{"formula": "Lu4PdAuCu2", "sg": "Pm", "xc": "rMS-RPBEl", "remark": "doubtful: it includes the strain energy of another functional's geometry", "alloy formation enthalpy from the Pmc21 parent compounds Lu2AuCu and Lu2PdCu [meV per atom]": -0.822}